Cs₄O₄Rh (I4/m, No. 87) / DFT (r2SCAN) (remark: not the ground state) / mean atomic volume: 24.7 Å^3/atom
Al₅Co₂Ni₂Ru (Cm, No. 8) / MACE-MPA-0 (machine-learned potential) / compression modulus: 181 GPa
MgCu2Se2 (R-3m) / DFT (r2SCAN) / mean atomic volume: 18.0 Å^3/atom
BiB2O4F (P32), In substituting for B (next to 1 F and 3 O), 1 in 6 / AM05 (remark: doubtful: it includes the strain energy of another functional's geometry) / energy of substitution: 4.01 eV
C₂CuN₃ (Cmcm, No. 63), Fe_Cu, on 1 of 6 sublattice sites / HSE06+D3(BJ) (remark: doubtful) / calculated widest band gap in the vicinity of the Fermi level: 1.301 eV / total magnetization of the cell: 3 μ_B / largest local magnetic moment (spin contribution): 2.886 μ_B
F₆MgZn₂ (P3̄1m, No. 162) / DFT (r2SCAN) / ΔH_f: -2.97 eV/atom
MoW₅ (C2/m, No. 12) / DFT (r2SCAN) / mean atomic volume: 15.9 Å^3/atom
Fe₃Pd₂Pt (Pmmm, No. 47), Vac_Pd×, 36-atom supercell / DFT (r2SCAN) / electronic density of states near the Fermi level (within about 0.4 eV): 0.666 states/eV per atom / DOS spin polarization near E_F: -60.76 % / total magnetization of the cell: 63.23 μ_B / largest local magnetic moment (spin contribution): 3.317 μ_B
SeTe₄Zn₅ (Cm, No. 8) / DFT (r2SCAN) / lattice constant a: 14.12 Å / lattice constant b: 4.267 Å / c: 10.43 Å / mass per unit volume: 5.571 g/cm3 / mean NN distance: 2.573 Å / conventional-cell β: 119.6 degrees
S₅Se₃TaW₃ (P3m1, No. 156), Cuᵢ×, 36-atom supercell / HSE06+D3(BJ) / electronic density of states near the Fermi level (within about 0.4 eV): 0.152 states/eV per atom
HfMgPdZr(110) surface (P4mm, No. 99), 9.2-Å-thick slab / DFT (PBEsol) / E_vac − E_F: 3.91 eV
Br₆CsGeSb(112̄0) surface (P312, No. 149), 3.6-Å-thick slab / hybrid DFT (HSE06) / calculated lowest direct band-gap energy E_dir: 2.981 eV